compound	symmetry	theory	remark	heat of formation [eV/atom]
HfTi3O8	P3m1	RPBE	doubtful: it includes the strain energy of another functional's geometry	-2.97
SnBiSbSe4	R3m	rev-vdW-DF2	-	-0.35